Calculations on K2RbAg3O6 (space group #10) with r2SCAN yield an electron effective mass of 0.79 m0.

With PBEsol, we obtain for InMnGaF6 (space group #149) an electron effective mass of 0.51 m0.

With EV93, we obtain for double perovskite MgLa2PtO6 (remark: doubtful) an electron effective mass of 1.80 m0.

Calculations on a freestanding sheet of RaGa2Br6 (space group #146) (2 layers) with mTASK (remark: doubtful) yield an electron effective mass of 3.39 m0.

With r2SCAN+D3(BJ), we obtain for GeSSe (space group #14) an electron effective mass of 0.61 m0.

With r2SCAN, we obtain for Al2MnWO8 (space group Cmmm) an electron effective mass of 0.62 m0.

Calculations on HfMo2O8 (space group #164) with rev-vdW-DF2 yield an electron effective mass of 0.89 m0.

Calculations on KLiZnTe2 (space group #119) with r2SCAN yield an electron effective mass of 0.20 m0.

Calculations on SnO2 (space group #141) with r2SCAN yield an electron effective mass of 0.28 m0. Experimentally, SnO2 (P42/mnm) has an electron mass of 0.3 m_e (density-of-states).

With r2SCAN+rVV10, we obtain for a sheet of GeI2 (space group P63mc) (1 layer) an electron effective mass of 0.24 m0.

Calculations on RbCa2Cl5 (space group #71) with r2SCAN yield an electron effective mass of 0.94 m0.

With r2SCAN+D3(BJ), we obtain for a freestanding sheet of ordered As2S1.5Te1.5 (space group #8) (2 layers) (remark: doubtful: the gap is so narrow that the bands may be inverted) an electron effective mass of 0.18 m0.

With PBEsol, we obtain for Rb2SnBrCl5 (space group #107) an electron effective mass of 0.44 m0.

With mTASK, we obtain for Zn3Al3AsP2S3 (space group #8) (remark: doubtful) an electron effective mass of 0.36 m0.

Calculations on Bi2In2GaSbSe9 (space group #8) with PBEsol+D3(BJ) yield an electron effective mass of 0.15 m0.

Calculations on CsKMg2As2 (space group #99) with r2SCAN yield an electron effective mass of 0.18 m0.

With r2SCAN+rVV10, we obtain for Ca2Zn2S3O (space group #25) an electron effective mass of 0.31 m0.

With LDA, we obtain for a freestanding sheet of SbTeBr (space group #156) (2 layers) an electron effective mass of 0.20 m0.

Calculations on BiSbGe2O7 (space group C2) with revTPSS yield an electron effective mass of 0.52 m0.

With r2SCAN, we obtain for Mg3Zn2CdS3Se3 (space group Cm) an electron effective mass of 0.20 m0.

With LDA, we obtain for MgCd2ZnTe2S2 (space group #35) an electron effective mass of 0.12 m0.

Calculations on a sheet of BiSb3Te6 (space group Pm) (1 layer) with LDA yield an electron effective mass of 0.09 m0.

With rev-vdW-DF2, we obtain for a sheet of Mo2S2SeTe (space group Cm) (1 layer) an electron effective mass of 0.59 m0.

Calculations on ordered Mg0.2Cd0.8Se (space group #82) with PBEsol yield an electron effective mass of 0.09 m0.

Calculations on a freestanding sheet of HfTeSe4 (space group #10) (2 layers) with r2SCAN+D3(BJ) yield an electron effective mass of 0.19 m0.

Calculations on a freestanding sheet of Li2TeI6 (space group #148) (1 layer) with HSE06+D3 (remark: doubtful) yield an electron effective mass of 0.66 m0.

Calculations on a freestanding sheet of InSbSe3 (space group #36) (1 layer) with rVV10 yield an electron effective mass of 0.27 m0.

With HSE06, we obtain for AlVO4 (space group #63) an electron effective mass of 2.26 m0.

With LDA, we obtain for Sr2CaGa2P4 (space group P1) an electron effective mass of 0.38 m0.

Calculations on K2MgGeS4 (space group #5) with r2SCAN+D3(BJ) yield an electron effective mass of 1.28 m0.

Calculations on Ag3AuSn2Ti2Te8 (space group #5) with r2SCAN (remark: doubtful: the gap is so narrow that the bands may be inverted) yield an electron effective mass of 0.66 m0.

Calculations on Cd3Zn3S2Te2Se2 (space group #6) with r2SCAN yield an electron effective mass of 0.12 m0.